Q: What does HSE06 on r2SCAN geometries give for a Zn atom (with a share of the trapped electrons; neighbours O at 1.99, 2.00 and 2.02 Å; nearest metal Ga at 2.44 Å; 1.86 Å from the defect) at an O vacancy holding one H (charge -1; as H on metal; the missing O was bonded to 3 In and 1 Ga; nearest metals Ga at 1.5 Å, Zn at 1.9 Å, Ga at 2.2 Å, Zn at 3.2 Å and Ga at 3.3 Å) in amorphous InGaZnO4 (remark: such values missed their lab check; a learned potential made the glass; metals trap two of the electrons, and in HSE06 such forms are almost never as stable as charge +1)?
A: The ⁶⁷Zn quadrupole coupling C_Q (eQV_zz/h) is -19.9 MHz and the EFG asymmetry parameter η is 0.44.